Simulation summary

| compound | case | functional | remark | preferred charge state in the p-type limit (Fermi level at the GaN VBM) [e] | stable charge q at the GaN conduction-band edge Fermi level position [e] |
|---|---|---|---|---|---|
| •N≡Ga3 dangling bond with the N replaced by S, near the interface of SiO2 on polar-face GaN | 1.1 Å inside GaN from interface 2, SiO2/GaN on the (000-1) N face | TASK | one site in one model; shallow levels aren't counted; the defect moves or rebonds away from this site | 2 | 0.00 |